First-principles data

1. CoSi2, (111) film, about 9 Å thick, with V for the outermost Si: PBE vacuum work function 3.32 eV
2. BaSrHf6O12 in R3m: PBE average DOS within approximately ±0.4 eV of the Fermi level 0.471 states/eV per atom, ΔH_mix relative to BaHf3O6 (R3m) and SrHf3O6 (R3m) 4.818 meV per atom